DD-r2SCAN gives N on O's site next to N on O's site in monoclinic HfO2 (space group P21/c) (in its lowest form at each charge) (remark: the spin is unsure; the supercell may bias an open shell's anisotropy; not checked against measurements) a gradient of formation energy against tensile biaxial strain, (001) plane, charge +2, p-type limit (E_F at VBM) of -56 meV/% and a formation energy strain slope, uniaxial tension ∥ [100], q = +2, E_F − E_VBM = 0 of 13 meV/%.

DD-r2SCAN gives a niobium–calcium defect pair (Nb_{Zr}–Ca_{Zr}) in monoclinic ZrO2 (lowest-energy structure taken separately for each charge) (remark: the supercell may bias an open shell's anisotropy; not checked against measurements) a gradient of formation energy against tensile biaxial strain, (001) plane, charge -2, p-type limit (E_F at VBM) of -174 meV/% and a formation energy strain slope, uniaxial tension ∥ [100], q = -2, E_F − E_VBM = 0 of -118 meV/%.